DFT results

r²SCAN+rVV10 gives a wurtzite GaN(0001) capacitor with short-circuited Au(111) electrodes (monodomain ferroelectric 8 cation layers thick, fcc Au strained to be commensurate with it, sharp interfaces, layers indexed from the interface where P points into the film) (remark: not checked against measurements) a polar cation–anion off-centring along the film normal in cation layer 7 of 0.62 angstrom and a polar cation–anion off-centring along the film normal in cation layer 8 of 0.67 angstrom.
r²SCAN+rVV10 gives a shorted capacitor of wurtzite Al0.67Sc0.33N (0001) between Si-ended NiSi2(111) electrodes (8 cation planes thick, ordered alloy with zigzag chains of the rarer cation, fluorite-type NiSi2 strained to fit the film, abrupt single-domain model, polarized from bottom to top, with one N vacancy in the outermost layer at the bottom interface, one per 83 Å², neutral cell, planes counted from the interface that the polarization points away from) (remark: not checked against measurements) a polar cation–anion off-centring along the film normal in cation layer 7 of 0.50 angstrom and a polar cation–anion off-centring along the film normal in cation layer 8 of 0.54 angstrom.